Calculated properties

Crystal; System; Functional; Remark; Initial-state O 1s binding energy relative to the average for oxygen in the defect-free film [eV]; Initial-state oxygen 1s core-electron binding energy minus that of the same atom without the defect [eV]
Ga-Zn-O in the amorphous phase (Ga:Zn at. ratio 5:1); "O atom (bonded to 3 Ga; 3.57 Å from the defect) at interstitial H (charge -1; as a hydroxyl; nearest metals Ga at 2.3 Å, Zn at 2.4 Å, Ga at 2.6 Å, Ga at 3.1 Å and Zn at 3.2 Å)"; DFT (r2SCAN); "not checked against measurements; a learned potential made the glass; metals trap two of the electrons; without the cell's charged background, about 0.2 eV higher per unit of positive charge; with the core hole its sign may differ"; 0.78; -0.03
In-Ga-Zn oxide (amorphous, 5:1:3 metal atomic ratio); "O atom (bonded to 1 In, 1 Ga and 1 Zn; to 2 In, 1 Ga and 1 Zn without the defect; 2.83 Å from the defect) at interstitial H (charge -1; as a hydroxyl; nearest metals Zn at 2.3 Å, In at 2.6 Å, Ga at 2.8 Å, In at 2.9 Å and Zn at 3.0 Å)"; DFT (r2SCAN); "not checked against measurements; a learned potential made the glass; it may ionize in a larger cell; metals trap two of the electrons, and in HSE06 such forms are almost never as stable as charge +1; without the cell's charged background, about 0.2 eV higher per unit of positive charge; with the core hole its sign may differ"; -0.46; -0.74
In-Zn-O in the amorphous phase (In:Zn at. ratio 2:1); "O atom (bonded to 3 In and 1 Zn; 3.39 Å from the defect) at interstitial H (charge -1; as a hydroxyl; nearest metals In at 2.5 Å, Zn at 2.5 Å, In at 2.6 Å, In at 2.7 Å and In at 3.0 Å)"; DFT (r2SCAN); "not checked against measurements; a learned potential made the glass; it may ionize in a larger cell; metals trap two of the electrons, and in HSE06 such forms are almost never as stable as charge +1; without the cell's charged background, about 0.2 eV higher per unit of positive charge; with the core hole its sign may differ"; 0.42; -0.18
a-Ga₂O₃; "O atom (bonded to 3 Ga; 3.46 Å from the defect) (the higher in shift of 2 such) at interstitial H (charge +1; as a hydroxyl; nearest metals Ga at 2.3 Å, Ga at 2.3 Å, Ga at 2.5 Å, Ga at 2.5 Å and Ga at 3.1 Å)"; DFT (r2SCAN); "not checked against measurements; a learned potential made the glass; without the cell's charged background, about 0.2 eV higher per unit of positive charge; with the core hole its sign may differ"; 0.72; -0.07